First-principles data

crystal & symmetry & case & theory & remark & result \\
\hline
Mn$_{2}$Co$_{3}$Al & Cmmm, orthorhombic & (010) surface, 11.9 Å thick film & r2SCAN & - & average DOS within approximately ±0.2 eV of the Fermi level 0.683 states/eV per atom; spin polarization near the Fermi level 25.34 %; maximum local spin moment 3.555 μB \\
Mg$_{6}$Ag$_{2}$Ga & P$\bar{3}$m1, trigonal & V$_\text{Ag}^{0}$, pure-element reservoirs, 36-atom supercell & LDA & doubtful: it includes the strain energy of another functional's geometry & energy of formation 0.94 eV \\
TlTaF6 & R-3 & Zn substituting for Tl, 1 in 4 & HSE06 & - & calculated largest energy gap near the Fermi level 3.117 eV; calculated HOMO-LUMO energy gap ΔE$_{HL}$ 1.742 eV; total spin moment per cell 1 μB; maximum local spin moment 0.428 μB \\
Ti$_{6}$Ni$_{7}$ & R$\bar{3}$m, rhombohedral & V$_\text{Ni}^{0}$ (6-fold site), 52-site supercell & PBEsol & - & average DOS within approximately ±0.4 eV of the Fermi level 1.171 states/eV per atom \\
Y$_{3}$Cu$_{2}$Zn$_{4}$ & C2/m, monoclinic & (001) surface, 15.1 Å thick film & HSE06 & - & calculated energy gap 0.00 eV \\
Ta2NbW3C6 & Cm & neutral W vacancy (site 3 of 3), 24-atom cell, from the pure elements & PBEsol & - & energy of formation 5.47 eV \\
Pd10InHgSe2 & I4/mmm & - & LAK & doubtful: it includes the strain energy of another functional's geometry & formation energy -0.25 eV atom⁻¹ \\
Cs3ReO4 & Imm2 & Tc substituting for Re, 1 in 4 & HSE06 & - & calculated largest energy gap near the Fermi level 2.192 eV; calculated HOMO-LUMO energy gap ΔE$_{HL}$ 2.192 eV \\